DFT results

Compound  System  Functional  Remark  Result
amorphous indium gallium oxide with an atomic In:Ga ratio of 3:1  O atom (bonded to 3 In; to 3 In and 1 Ga without the defect; 2.92 Å from the defect) at interstitial H (charge -1; as H on metal; nearest metals In at 1.8 Å, Ga at 2.1 Å, In at 2.7 Å, In at 2.9 Å and In at 3.3 Å)  LAK on r2SCAN geometries  such values missed their lab check; a learned potential made the glass; usually not the lowest form at this charge  ¹⁷O quadrupolar coupling constant C_Q -2.92 MHz
initially bare TiN(100), after adsorbing 5.6 S per nm²  0.71 nm² cell  rev-vdW-DF2//r2SCAN+rVV10  a rebuilt layer, which a real surface needn't reach  work function (WF) 5.99 eV; ΔΦ relative to the unmodified surface 2.81 eV
Cl-for-H exchanged 4H-SiC(0001) (12.2 per nm²) starting from one H on every top Si  0.98 nm² cell  r2SCAN+rVV10  a rebuilt layer, which a real surface needn't reach; on the hexagonally stacked one of this polytype's two terraces; this method missed its lab check on level shifts  shift of the vacuum level from the unmodified surface, relative to the potential deep in the slab 0.68 eV
Ir(111), with a quarter layer of O in fcc hollows (2×2)  band of the bend of CH bonded to two C and Ru (mixed with the skeletal bend at CH bonded to two C and Ru; the 6th highest in wavenumber of 7 such; 11 modes per cell) at the reacting site after the step RuCp2 → C10H9Ru* + H* (RuCp2 dissociates at a C-H bond of a ring), 1.0 nm² cell  r2SCAN+rVV10  such values missed their lab check in r2SCAN+rVV10; the product may have lower forms  lowest harmonic frequency in the band 819 1/cm; ν̃_harm of the band's highest-wavenumber component 917 1/cm
amorphous mixed oxide of indium, gallium and zinc in the atomic proportions 2:1:1  O atom (bonded to 1 In and 2 Ga; to 2 In and 2 Ga without the defect; 2.92 Å from the defect) at an O vacancy (charge +2; the missing O was bonded to 2 Ga and 1 Zn; nearest metals Ga at 1.8 Å, Zn at 1.9 Å, Ga at 2.7 Å, Ga at 2.7 Å and Ga at 3.4 Å)  r²SCAN  not checked against measurements; a learned potential made the glass; without the cell's charged background, about 0.2 eV higher per unit of positive charge; with the core hole its sign may differ  O 1s binding energy shift without final-state effects, relative to the O average in the defect-free film 0.84 eV; initial-state ΔBE(O 1s) vs. the same atom without the defect -0.06 eV
clean Al(111) surface  Cl atom (bonded to Ta; Cl-Ta 2.37 Å) of intact adsorbed TaCl5, coverage 0.91 per nm²  PBEsol ΔSCF on r2SCAN+rVV10 geometries  its lab check passed, but had no case like this; a charge-transfer final state, so the main line may lie higher  Cl 2p3/2 binding energy (referenced to the Fermi level, calibrated to one measured line) 197.56 eV
reaction Al(N(CH3)2)3* → Al(N(CH3)2)2* + N(CH3)2* on Al/Cu-terminated θ-CuAl2(101)  -  harmonic transition-state theory on r2SCAN+rVV10//rev-vdW-DF2  the same calculation in rev-vdW-DF2 missed its lab check on barriers  log10 k_f(200 °C) in s⁻¹ 8.0; log10 k_f(300 °C) in s⁻¹ 8.9; log10 k_f(400 °C) in s⁻¹ 9.5; common logarithm of the rate constant of the back reaction in s⁻¹ per site, at 300 °C and unit coverages 7.9; base-10 logarithm of the reactive sticking coefficient at 300 °C 0.0
InGaZnO₄ quenched into the amorphous state at 270 K ps⁻¹  O atom (bonded to 1 Ga and 2 Zn; to 1 Ga and 3 Zn without the defect; 2.72 Å from the defect) at an O vacancy with one H 3.6 Å away (charge -1; as H on metal; the missing O was bonded to 2 In and 1 Ga; the metals nearest to the vacant site are Zn at 1.5 Å, In at 1.9 Å, Zn at 2.1 Å, Zn at 2.6 Å and Ga at 3.0 Å)  LAK on r2SCAN geometries  such values missed their lab check; a learned potential made the glass; metals trap two of the electrons, and in HSE06 such forms are almost never as stable as charge +1; includes a lasting rearrangement of the glass  ¹⁷O quadrupolar coupling constant C_Q 5.01 MHz